Q: What does transition-state theory on r²SCAN+rVV10 give for H2O adsorbed on a full inhibitor layer of (dimethylamino)trimethylsilane (bound by SiMe3(NMe2) + H* → SiC3H9* + C2H7N; 0.7 per nm²) on methylated amorphous SiO₂ with 2.8 × 10¹⁴ Si-CH₃/cm² and 1.4 × 10¹⁴ OH/cm² (SiOCH model) (1.45 nm² supercell, gas pressure 10 Pa) (remark: this method missed its lab check on layers' densities and losses; one patch of a glass that a learned potential made; the slab may have a lower form)?
A: The log10 θ_mol,eq (fractional, non-reactive) at 250 °C is -7.4.